Calculated properties

HSE06 hybrid DFT predicts that Au₂InZn₃ (P4̄m2) has a calculated band gap of 0.0 eV.
DFT (PBEsol) gives BaZnOSe (P6₃mc) (lattice parameters set to BaZnOS values) a lowest optical phonon at the zone centre (negative if imaginary) of 55.45 cm⁻¹, a mean electronic relative permittivity of 5.681, a long-wavelength refractive index (mean over directions) of 2.384 and a birefringence (extraordinary less ordinary index) of -0.284.
In experiments on unstrained Si (Fd-3m), the highest zone-centre phonon is 520 cm⁻¹ (Raman scattering). HSE06 hybrid DFT gives open-framework Si (Si24) ((010)-plane biaxial strain: +1%, cell clamped out of plane) (remark: without LO-TO splitting) a highest zone-center phonon frequency of 531 cm-1.
GFN1-xTB (tight binding) predicts that Ga2AlP2As (P3m1) (+1.2% biaxial strain in the (0001) plane) has an energy relative to the unstrained cell of 2.698 meV/atom and a mean in-plane stress, positive in tension of 1.620 GPa.